DFT results

Within mTASK, Hf2MnS4 (space group C2/m) is found to have a net magnetic moment μ of 0.57 Bohr magnetons per atom.

FeCoAl2 (space group P4/mmm) (P4/mmm order with 67% unlike pairs) was studied in GGA-PBEsol, where its net magnetic moment μ equals 0.12 Bohr magnetons per atom.